Computed values

## monoclinic (P21/c) Hf0.5Zr0.5O2 with La on 12.5% of the cation sites and compensating vacancies on 3.12% of the O sites, clamped to the polar phase's (001) plane at -2% biaxial strain, in its own lowest orientation, one quasi-random Hf14Zr14La4O62 cell
GGA-PBEsol results
remark: not checked against measurements
average low-frequency dielectric constant at constant strain: 20.2
strain-clamped static relative permittivity normal to the film, longest cell axis out of plane and unique twofold axis in plane: 17.9
mean high-frequency relative permittivity: 5.08
ε_min^S (static, smallest principal value): 17.8
intermediate principal low-frequency dielectric constant at constant strain, ionic plus electronic: 20.3
maximum principal value of the clamped static dielectric tensor (constant strain): 22.5

## gas-phase reaction Si(OCH3)3(CH2CH2CH3) + Si(OH)2(OSiH3)2 → Si(OCH3)2(CH2CH2CH3)(OSi(OH)(OSiH3)2) + CH3OH, second reactant: a molecular model of a geminal silanol; surface modeled: silica
PW6B95-D3(BJ)//ωB97X-D3(BJ) results
remark: not checked against measurements
enthalpy barrier at 298 K with respect to the free reactants on the singlet potential energy surface: 48.4 kJ mol⁻¹